[DFT (r2SCAN)] (0001)-oriented PbAgPr surface (P63mc), top layer Ag, then Pb: work function = 4.7 eV
[DFT (r2SCAN)] (011)-oriented RhNi2Mn3P3 surface (Amm2), top layer Mn, then P and Rh: work function = 4.4 eV
[DFT (r2SCAN)] (10-11)-oriented Co3CeB2 surface (P6/mmm), top layer Co, then B: work function = 4.0 eV
[DFT (r2SCAN)] (001)-oriented GaPd5As surface (P4/mmm), top layer 2 Pd, then PdGa: work function = 4.9 eV
[DFT (r2SCAN)] (010)-oriented Rh3Mg surface (Imm2), top layer MgRh, then 2 Rh: work function = 4.4 eV
[DFT (r2SCAN)] (001)-oriented NiNb2P surface (P21/m), top layer Nb, then P: work function = 3.0 eV
[DFT (r2SCAN)] NbRhGe (Pnma), (100) surface, ending in Nb over Rh: work function = 3.4 eV
[DFT (r2SCAN)] Ti3GaC (Cmcm), (001) surface, ending in TiGa over Ti: work function = 4.1 eV